Simulation summary

When the reaction Hf(NH3)* + NH3(g) → Hf(NH3)2* at a top Hf atom (originally bonded to 5 F and 1 O) on amorphous HfO<sub>2</sub> with 6.7 F/nm² (lateral cell area of 1.19 nm²) is calculated with RPBE//r²SCAN+rVV10 (remark: not checked against measurements; a state may be metastable; one patch of a glass that a learned potential made; the surface is metastable, as it has a lower form), the reaction energy of ligand uptake is -0.91 eV.
When the reaction ZrBr* + F* + SiBr4(g) → ZrBr2* + SiFBr3(g) at a top Zr atom (originally bonded to 6 F) on β-ZrF4(-111) (1.80 nm² cell) is calculated with rev-vdW-DF2//r²SCAN+rVV10 (remark: not checked against measurements; a state may be metastable), the reaction energy of ligand uptake is 0.13 eV.
When the reaction Al* + F* + H2(g) → AlH* + HF(g) at a top Al atom (originally bonded to 5 F) on a-AlF<sub>3</sub> (lateral cell area of 1.39 nm²) is calculated with rev-vdW-DF2//r²SCAN+rVV10 (remark: not checked against measurements; one site of one small amorphous model), the reaction energy of ligand uptake is 1.66 eV.
We ran r²SCAN+rVV10 on the reaction ZrI2* + F* + HI(g) → ZrI3* + HF(g) at a top Zr atom (originally bonded to 6 F) on β-ZrF<sub>4</sub>(100) slab (lateral cell area of 1.54 nm²) (remark: not checked against measurements) and found that its reaction energy of ligand uptake is 1.34 eV.
When the reaction Zn* + THF(g) → Zn(THF)* at a top Zn atom (originally bonded to 4 F and 1 O) on fluorinated wurtzite ZnO(10-10), with 11.9 F per nm² (1.34 nm² cell) is calculated with rev-vdW-DF2//r²SCAN+rVV10 (remark: not checked against measurements; the surface is metastable, as it has a lower form), the reaction energy of ligand uptake is -0.84 eV.
We ran ωB97M-V//r²SCAN+rVV10 on the reaction ZrBr3* + F* + SiBr4(g) → ZrBr4* + SiFBr3(g) at a top Zr atom (originally bonded to already come out onto the surface, 6.4 Å from its site, and has 6 F) on fluorinated m-ZrO<sub>2</sub>(-111), F areal density 18.0 × 10¹⁴ cm⁻² (rebuilt surface, 1.33 nm² simulation cell) (remark: not checked against measurements; a state may be metastable; includes a rearrangement of the surface; the surface has many rebuilt forms, and lower ones may exist; the surface is metastable, as it has a lower form) and found that its reaction energy of ligand uptake is -0.13 eV.
When the reaction Al(hfac)* + Hhfac(g) → Al(hfac)2* + H* (on O) at a top Al atom (originally bonded to 3 O) on clean amorphous Al<sub>2</sub>O<sub>3</sub> surface (lateral cell area of 1.11 nm²) is calculated with r²SCAN+rVV10 (remark: not checked against measurements; a state may be metastable; crowded by its periodic images; one patch of a glass that a learned potential made), the reaction energy of ligand uptake is -1.89 eV.
When the reaction HfCl* + F* + SiCl4(g) → HfCl2* + SiFCl3(g) at a top Hf atom (originally bonded to 6 F) on amorphous HfF4 (1.39 nm² cell) is calculated with rev-vdW-DF2//r²SCAN+rVV10 (remark: not checked against measurements; one site of one small amorphous model), the reaction energy of ligand uptake is -0.22 eV.
When the reaction In* + F* + C2H6(g) → In(C2H5)* + HF(g) at a top In atom (originally bonded to 6 F) on InF<sub>3</sub>(01-12) slab (lateral cell area of 1.17 nm²) is calculated with r²SCAN+rVV10 (remark: not checked against measurements; a state may be metastable), the reaction energy of ligand uptake is 1.53 eV.
When the reaction Mg(py)* + pyridine(g) → Mg(py)2* (py = pyridine) at a top Mg atom (originally bonded to 5 Cl) on MgCl<sub>2</sub>(10-14) slab (lateral cell area of 1.56 nm²) is calculated with rev-vdW-DF2//r²SCAN+rVV10 (remark: not checked against measurements; a state may be metastable), the reaction energy of ligand uptake is -0.23 eV.
When the reaction Ga* + F* + H(Me2amd)(g) → Ga(Me2amd)* + HF(g) (Me2amd = N,N'-dimethylacetamidinate) at a top Ga atom (originally bonded to 3 F and 2 O) on fluorinated β-phase Ga<sub>2</sub>O<sub>3</sub>(010) with 11.6 F per square nanometre (lateral cell area of 1.37 nm²) is calculated with HSE06-D3(BJ)//r²SCAN+rVV10 (remark: not checked against measurements; the surface is metastable, as it has a lower form), the reaction energy of ligand uptake is -1.44 eV.
We ran ωB97M-V//r²SCAN+rVV10 on the reaction Li* + NMe3(g) → Li(NMe3)* at a top Li atom (originally bonded to 5 F) on LiF(100) slab (lateral cell area of 1.18 nm²) (remark: not checked against measurements) and found that its reaction energy of ligand uptake is -0.58 eV.